indium arsenide (InAs), Sn_As, charge -1, no free-carrier scattering
functional: r2SCAN + T-matrix and Boltzmann transport
remark: this method missed its lab check on dopants that give free carriers; the defect's scattering is probably a little low; the host's gap nearly or wholly closes in this functional
defect concentration for a 10% reduction in lattice thermal conductivity at 300 K: 1.6e+19 cm^-3
defect concentration for a 50% reduction in lattice thermal conductivity at 300 K: 4.2e+20 cm^-3

calcium-doped zinc blende ZnO, 50 at.% on the cation sublattice, stress-free, one quasi-random Zn24Ca24O48 cell
functional: HSE06 on r2SCAN+rVV10 geometries
remark: this method missed its lab check
calculated band gap (counting any defect levels): 3.61 eV

a free-standing (-111) film of 5 cation layers cut from monoclinic (P21/c) HfO2, at -3% biaxial strain, bare
functional: r2SCAN+rVV10
remark: not checked against measurements
surface energy (mean of both faces, relative to the equally strained crystal): 1.40 J/m^2
E − E_bulk(monoclinic P21/c, unstrained): 452.2 meV per cation
energy of the equally strained parent crystal relative to the unstrained bulk monoclinic (P21/c) phase: 94.9 meV per cation
absolute difference in E_vac between the top and bottom surfaces: 0.00 eV

single Cl-for-O substitution in a low-density model of amorphous InGaZnO4 at 5.53 g/cm³
functional: HSE06
remark: a learned potential made the glass; not checked against measurements; some of its traps are shallow in r2SCAN, and may ionise in a larger cell
standard deviation among sites of the thermodynamic charge transition level (+1/-1): 0.11 eV